BLYP gives NiPtCoFe (Pmmm) a density of states within about 0.2 eV of the Fermi energy of 0.680 states/eV per atom, a mean carrier speed at the Fermi energy of 3.830 10⁵ m/s, a spin polarisation near the Fermi level of -34.63 % and a highest spin magnetic moment among all atomic sites of 2.815 μ_B.